Calculated properties

With HSE06, we obtain for the (100) face of CuAsSe in Pnma (11.6 Å slab) (remark: doubtful: it includes the strain energy of another functional's geometry) a γ_surf of 0.27 J/m^2.